Simulation summary

An aluminum-on-zinc substitution (Al_Zn) (next to 5 Pd, 1 Ti and 8 Zn) in tetragonal TiPd2Zn3 intermetallic (P4mm) (1 in 12) was studied in HSE06 (remark: doubtful), where its net spin moment of the cell equals 5.225 μB. The (0001) surface of InSn3 (P63/mmc) (8.2 Å film) was studied in r2SCAN, where its work function equals 3.80 eV. Within r2SCAN, the (0001) face of rhombohedral TaCo2Ni intermetallic (R-3m) (12.3 Å film) is found to have a density of states within about 0.2 eV of the Fermi level of 0.593 states/eV per atom, a spin polarisation near the Fermi level of -69.25 % and a largest spin moment on one atom of 1.169 μB. Within rVV10, a nanosheet of monoclinic TlHCl2 (P2_1/m) (1 layer) is found to have a formation energy of -0.84 eV per atom.